First-principles data

r2SCAN+rVV10 shifted to the HSE06 gap predicts that KBaAsS4 in P21/m, monoclinic has a long-wavelength limit of the optical refractive index n_∞ of 2.09, a high-frequency dielectric constant of 4.39, a refractive index n (λ = 589 nm) of 2.18, a birefringence in the long-wavelength limit of 0.043, a refractive-index anisotropy at 589 nm of 0.062 and an Abbe coefficient of 16.

r2SCAN+rVV10 shifted to the HSE06 gap gives C8H16Au2N8Ni in C2/m, monoclinic a long-wavelength limit of the optical refractive index n_∞ of 1.82, a high-frequency dielectric constant of 3.32, a refractive index n (λ = 589 nm) of 1.89, a birefringence in the long-wavelength limit of 0.129, a refractive-index anisotropy at 589 nm of 0.194 and a threshold energy for direct absorption of 1 per micrometer of 3.17 eV.